DFT results

Within transition-state theory on r2SCAN+rVV10, the reaction MoO2Br2 → MoO2Br2* (in which the surface's Si-N bond parts) at a full inhibitor layer of acetic acid (bound by AcOH + NH2* → C2H3O2* + NH3; 4.3 per nm²) on a-Si₃N₄ with 4.3 NH₂/nm² and 4.3 NH/nm² (supercell area 1.16 nm², p_gas = 10 Pa) (remark: not checked against measurements; its edge-sharing tetrahedra may be unusually reactive; one patch of a glass that a learned potential made; the slab has a lower form; with estimated vibrations) is found to have a kB T² d ln k/dT for the reaction from the adsorbed state at 400 °C of 1.04 eV, a log10 of the forward prefactor in s⁻¹ at 400 °C, with the adsorbed state as the initial state of 12.5, a lg(k/s⁻¹) for the reaction starting from the adsorbed state, 400 °C of 4.7, a log10(k_rev/s⁻¹) at 400 °C of 3.6 and a log10(r_fwd / s⁻¹) per site at 400 °C, reverse reaction neglected of -1.5. Within transition-state theory on HSE06-D3(BJ)//r2SCAN+rVV10, the reaction WF5* + H2 → WHF4* + HF on amorphous SiO₂ with 4.1 OH per nm² plus the O-WF₅* groups left by O-H* + WF₆ → O-WF₅* + HF (supercell area 1.45 nm², p_gas = 10 Pa) (remark: not checked against measurements; one patch of a glass that a learned potential made; the reference surface relaxed to a lower form; the slab has a lower form) is found to have a kB T² d ln k/dT for the reaction from the adsorbed state at 250 °C of 1.66 eV, a lg(k/s⁻¹) for the reaction starting from the adsorbed state, 250 °C of -6.3, a log10(k_rev/s⁻¹) at 250 °C of 8.5 and a log10 of the probability of reaction per gas-surface collision at 250 °C of -19.0. Within transition-state theory on r2SCAN+rVV10, the reaction Hf(MeCp)2Me(OMe) → Hf(MeCp)2(OMe)* + Me* (Hf(MeCp)2Me(OMe) = methoxo(methyl)bis(methylcyclopentadienyl)hafnium) at a full inhibitor layer of butylphosphonic acid (bound by BuPO3H2 → PC4H10O3* + ½ H2; 5.4 per nm²) on Cu (111), bare (supercell area 1.48 nm², p_gas = 10 Pa) (remark: not checked against measurements; a surface atom is drawn up, over an unknown barrier; from a constrained structure, not a true saddle; the inhibitors move aside, over an unknown barrier; the top may be a constrained point on the way into the layer; with estimated vibrations) is found to have a kB T² d ln k/dT for the reaction from the adsorbed state at 250 °C of 3.31 eV, a log10 of the forward prefactor in s⁻¹ at 250 °C, with the adsorbed state as the initial state of 12.7, a lg(k/s⁻¹) for the reaction starting from the adsorbed state, 250 °C of -19.2 and a log10(r_fwd / s⁻¹) per site at 250 °C, reverse reaction neglected of -29.5. The reaction MoCl5 → MoCl4* + Cl* at a full inhibitor layer of bis(dimethylamino)dimethylsilane (bound by SiMe2(NMe2)2 + H* → SiC4H12N* + C2H7N; 1.7 per nm²) on non-crystalline HfO₂ with 6.7 surface OH groups per square nanometer (supercell area 1.19 nm², p_gas = 10 Pa) was studied in transition-state theory on r2SCAN+rVV10 (remark: not checked against measurements; a higher saddle may lie on the way; an unconfirmed saddle; one patch of a glass that a learned potential made; with estimated vibrations), where its kB T² d ln k/dT for the reaction from the adsorbed state at 400 °C equals 0.30 eV, its log10 of the forward prefactor in s⁻¹ at 400 °C, with the adsorbed state as the initial state equals 11.2, its lg(k/s⁻¹) for the reaction starting from the adsorbed state, 400 °C equals 8.9 and its log10(r_fwd / s⁻¹) per site at 400 °C, reverse reaction neglected equals 1.3. Within transition-state theory on r2SCAN+rVV10, the reaction Zr(NMe2)4 → C8H23N4Zr* + H* (by C-H scission; Zr(NMe2)4 = tetrakis(dimethylamido)zirconium) at a full inhibitor layer of acetylacetone (enol) (bound by Hacac → C5H7O2* + ½ H2; 2.7 per nm²), less one molecule per cell, on W (110), bare (supercell area 1.48 nm², p_gas = 10 Pa) (remark: not checked against measurements; with estimated vibrations) is found to have a kB T² d ln k/dT for the reaction from the adsorbed state at 250 °C of 0.28 eV, a log10 of the forward prefactor in s⁻¹ at 250 °C, with the adsorbed state as the initial state of 13.1, a lg(k/s⁻¹) for the reaction starting from the adsorbed state, 250 °C of 10.4, a log10(k_rev/s⁻¹) at 250 °C of 2.1 and a log10 of the probability of reaction per gas-surface collision at 250 °C of -4.1. The reaction O-H* + GaCl3 → O-GaCl2* + HCl at a full inhibitor layer of (dimethylamino)trimethylsilane (bound by SiMe3(NMe2) + H* → SiC3H9* + C2H7N; 2.7 per nm²) on non-crystalline Al₂O₃ with 7.2 surface OH groups per square nanometer (supercell area 1.11 nm², p_gas = 10 Pa) was studied in transition-state theory on HSE06-D3(BJ)//r2SCAN+rVV10 (remark: not checked against measurements; one patch of a glass that a learned potential made; the slab has a lower form; with estimated vibrations), where its kB T² d ln k/dT for the reaction from the adsorbed state at 250 °C equals 1.22 eV, its lg(k/s⁻¹) for the reaction starting from the adsorbed state, 250 °C equals 1.4, its log10(k_rev/s⁻¹) at 250 °C equals 10.2 and its log10 of the probability of reaction per gas-surface collision at 250 °C equals -3.2. The reaction Hf(OtBu)4 → C16H35HfO4* + H* (by C-H scission; Hf(OtBu)4 = tetrakis(tert-butoxo)hafnium) at a full inhibitor layer of (dimethylamino)trimethylsilane (bound by SiMe3(NMe2) → SiC5H14N* + ½ H2; 1.9 per nm²) on Ru (0001), bare (supercell area 1.57 nm², p_gas = 10 Pa) was studied in transition-state theory on r2SCAN+rVV10 (remark: not checked against measurements; an unconfirmed saddle; the inhibitors move aside, over an unknown barrier; with estimated vibrations), where its kB T² d ln k/dT for the reaction from the adsorbed state at 250 °C equals 0.70 eV, its log10 of the forward prefactor in s⁻¹ at 250 °C, with the adsorbed state as the initial state equals 11.4, its lg(k/s⁻¹) for the reaction starting from the adsorbed state, 250 °C equals 4.6, its log10(k_rev/s⁻¹) at 250 °C equals 3.4 and its log10 of the probability of reaction per gas-surface collision at 250 °C equals -12.8. The reaction [C4H9S]* + Mo(cht)(CO)3 → [C4H9S]Mo(cht)(CO)2* + CO (Mo(cht)(CO)3 = tricarbonyl(cycloheptatriene)molybdenum) at a full inhibitor layer of butanethiol (bound by BuSH → C4H9S* + ½ H2; 5.6 per nm²) on bare TiN(100) (1.78 nm² cell, gas at 10 Pa) was studied in transition-state theory on rev-vdW-DF2//r2SCAN+rVV10 (remark: not checked against measurements; from a constrained structure, not a true saddle; its electronic state is in doubt; the reference layer relaxed to a lower form; with estimated vibrations), where its kB T² d ln k/dT for the reaction from the adsorbed state at 250 °C equals 5.57 eV and its lg(k/s⁻¹) for the reaction starting from the adsorbed state, 250 °C equals -42.8. The reaction C2H5S* + H2 → C2H6S + H* at a full inhibitor layer of diethyl sulfide (bound by Et2S → C2H5S* + C2H5*; 2.6 per nm²) on Mo (110), bare (supercell area 1.54 nm², p_gas = 10 Pa) was studied in transition-state theory on r2SCAN+rVV10 (remark: this method missed its lab check on layers' densities and losses; the reference surface relaxed to a lower form; the saddle may be that of another motion), where its kB T² d ln k/dT for the reaction from the adsorbed state at 250 °C equals 0.52 eV, its log10 of the forward prefactor in s⁻¹ at 250 °C, with the adsorbed state as the initial state equals 10.3, its lg(k/s⁻¹) for the reaction starting from the adsorbed state, 250 °C equals 5.3, its log10(k_rev/s⁻¹) at 250 °C equals 12.9 and its log10 of the probability of reaction per gas-surface collision at 250 °C equals -16.4.